First-principles data

When WCr2PtC (space group P4/mmm) (+1% biaxial strain in the (001) plane) is calculated with DFT (LDA), the net magnetization is 0.00 μB per atom.
When NaPuCO5 (space group P63/mmc) is calculated with PBE0, the net magnetization is 0.38 μB per atom.
We ran optB88-vdW on Cr2PdTe6 (space group P-31m) (uniaxial strain ε = +1% along [11-20]) and found that its net magnetization is 0.57 μB per atom.
When VTe5 (space group Cmcm) is calculated with r²SCAN+rVV10, the net magnetization is 0.17 μB per atom.